Calculated properties

GAM gives Al₄N₃Sb (space group No. 6) (remark: doubtful: it relaxed to a cell whose proportions differ from the given one's by over 8%) a ΔE_f of 0.0 eV per atom. optB86b-vdW gives Ta₄W₃Al (space group No. 47) a DOS near E_F (about ±0.2 eV) of 0.536 states/eV per atom. HSE12 predicts that hcp Ni (+1.5% shear, axes [1-100] and [11-20]) (remark: without LO-TO splitting) has a highest phonon wavenumber at q = 0 (without LO–TO splitting) of 251 cm-1. DFT (PBEsol) predicts that IrCo₂Si₃ (space group No. 123) has a ΔE_f of -0.5 eV per atom. r2SCAN meta-GGA gives BaMgAsBr (space group No. 129) a length of lattice vector a of 4.769 Å, a length of lattice vector c of 10.38 Å, a crystal density of 4.452 g/cm3, a mean distance to the closest neighbouring atom of 2.965 Å, a min. Br–1NN distance of 3.190 Å and a first-shell Br bond distance (max.) of 3.372 Å. DFT (PBEsol) predicts that Hg₂SiS₄ (space group No. 82) has a ΔE_f of -0.4 eV per atom. r2SCAN meta-GGA gives Sc₂InYN₄ (space group No. 10) a shear modulus (VRH average) of 128.1 GPa, an isotropic Young's modulus in the Voigt–Reuss–Hill (VRH) scheme of 314.1 GPa, a ν (Hill average) of 0.226, a polycrystalline P-wave velocity of 7.918 km/s and a polycrystalline transverse sound velocity of 4.712 km/s. rev-vdW-DF2 gives CaCo₂SiP (space group No. 42) a DOS near E_F (about ±0.4 eV) of 0.657 states/eV per atom. PET-MAD-S 1.6 (machine-learned potential) gives ordered Mg₀.₅Cd₀.₅O (space group No. 59) a mean atomic volume of 11 Å³ per atom. DFT (PBEsol) predicts that Pd₉Cd₂In (space group No. 164) has a DOS near E_F (about ±0.4 eV) of 0.856 states/eV per atom, a shear modulus (VRH average) of 39.20 GPa, an isotropic Young's modulus in the Voigt–Reuss–Hill (VRH) scheme of 109.2 GPa, an ω_max(Γ) of the simulation cell of 207.4 cm-1, a ΔE_mix vs. Pm-3m Pd₃In and Pm-3m Pd₃Cd of 1.652 meV/atom and a ν (Hill average) of 0.393. PET-OMAD-S (machine-learned potential) predicts that Mo₆PtAg (space group No. 200) has an incompressibility of 254 GPa. HSEsol predicts that BaCa₂S₃ (space group No. 71) has a calculated smallest valence-to-conduction band gap at the same k-point of 2.878 eV. OFR2 gives CdPbF₆ (space group No. 148) ((0001) biaxial strain, ε = -1.5%) a mean atomic volume of 15 Å³ per atom. GFN1-xTB (tight binding) predicts that C (space group Fd-3m) (+3% biaxial strain in the (110) plane, other dimensions held) has an E_strained − E_unstrained of 41.75 meV/atom and a mean in-plane stress σ_∥ (positive = tensile) of 37.66 GPa. r2SCAN meta-GGA gives HfNbTi₂C₄ (space group No. 25) a DOS near E_F (about ±0.2 eV) of 0.225 states/eV per atom. PBEsol+D3(BJ) predicts that CaSbO₂Cl (space group No. 11) ((001) biaxial strain, ε = +1%) has a mean atomic volume of 18 Å³ per atom. DFT (PBEsol) predicts that Li3BiS4 (space group I-42m) has a mean atomic volume of 22 Å³ per atom. ωB97X gives RbCdIrBr4Cl2 (space group C2) a calculated energy band gap of 8.4 eV. MACE-MPA-0 (machine-learned potential) predicts that Ag₄OSe (space group No. 99) (remark: without LO-TO splitting) has a highest phonon wavenumber at q = 0 (without LO–TO splitting) of 388 cm-1. PET-OMat-S (machine-learned potential) predicts that W₂CuRh (space group No. 25) has a minimum optical phonon frequency ω_min at the Γ point (imaginary modes negative) of 69.00 cm-1. r2SCAN meta-GGA gives half-Heusler TiIrSb (space group No. 216) (uniaxial ε_[110] = +2.4%, ε_⊥ = 0) an E_strained − E_unstrained of 8.674 meV/atom and a uniaxial stress σ (positive in tension) of 6.136 GPa. DFT-LDA predicts that Ca₂ThS₄ (space group No. 65) has a direction-averaged optical dielectric constant of 5.063 and a long-wavelength index of refraction (isotropic average) of 2.250. AM05 predicts that YScIn₂N₄ (space group No. 99) (remark: without LO-TO splitting) has a highest phonon wavenumber at q = 0 (without LO–TO splitting) of 604 cm-1. revM06 predicts that GeSi7 (space group Cmm2) has a calculated energy band gap of 1.7 eV. r2SCAN meta-GGA gives InAl6P6As (space group R3m) a harmonic mean of the directional hole effective masses of 0.410 m_0. r2SCAN meta-GGA predicts that TeO3 (space group R-3c) (-2% biaxial strain in the (0001) plane) (remark: without LO-TO splitting) has a highest phonon wavenumber at q = 0 (without LO–TO splitting) of 864 cm-1. SevenNet-l3i5 (machine-learned potential) gives ordered SrSi₀.₅Ge₀.₅N₂ (space group No. 82) an incompressibility of 121 GPa. HSE06 hybrid DFT gives Sr₂CoO₃ (space group No. 71) a largest atomic spin magnetic moment of 0.950 Bohr magnetons. HSE06 hybrid DFT predicts that Pb₃Sn₃S₂Se₄ (space group No. 164) (uniaxial ε_[1-100] = +2.25%, ε_⊥ = 0) has a calculated energy band gap of 0.2 eV. HSE06 hybrid DFT gives half-Heusler MgPtSb ((110)-plane biaxial strain: +1%, cell clamped out of plane) a minimum optical phonon frequency ω_min at the Γ point (imaginary modes negative) of 129.3 cm-1. DFT (PBEsol) gives NbTi₂Mo₅ (space group No. 139) a minimum optical phonon frequency ω_min at the Γ point (imaginary modes negative) of 175.4 cm-1, an e-ph resistivity at 300 K (I ∥ ab) of 9.096 micro-ohm cm, a c-axis electron-phonon resistivity at 300 K of 8.799 micro-ohm cm, an electron-phonon coupling parameter of 0.489 and an electron mean free path at 300 K of 7.074 nm. r2SCAN meta-GGA predicts that AgH3N3C3O3Cl (space group R3m) has a minimum optical phonon frequency ω_min at the Γ point (imaginary modes negative) of 17.12 cm-1, a direction-averaged optical dielectric constant of 2.670, a long-wavelength index of refraction (isotropic average) of 1.634 and an extraordinary minus ordinary refractive index of -0.228.